Crystal & Space group & Theory & Volume per atom [Å^3/atom] \\
\hline
Bi3 O1 Te3 & P6₃/m & r2SCAN+rVV10 & 32 \\
Ag1 Mg5 Pt2 & Pbam & r2SCAN meta-GGA & 17 \\
FeNi5P & P4/mmm & r2SCAN meta-GGA & 11 \\
Ge4 Sr5 & Pnma & r2SCAN meta-GGA & 31 \\